DFT results

YPd2Ge [Pnma], (101) surface, ending in Y over Y and Pd2Ge by DFT-r2SCAN -> vertical relaxation of surface yttrium (negative towards the centre of the slab) -0.21 Å
LaCu0.75Ga0.25O3 [No. 167], random substitutional alloy by DFT-r2SCAN -> average copper–oxygen nearest-neighbour (NN) separation 1.96 Å, average gallium–oxygen nearest-neighbour (NN) separation 1.96 Å
(010) AgInTeS surface [No. 9], InTeS termination above Ag by r2SCAN+rVV10 -> azimuthally averaged tensile surface stress 0.5 N/m
Co2ZnGa [I4/mmm], (101) surface, ending in half a plane of Co over Zn by DFT-r2SCAN -> electron work function 4.61 eV